First-principles data

With PBEsol, we obtain for InBiS₃ [Pnma] an effective mass of electrons of 0.35 m_0.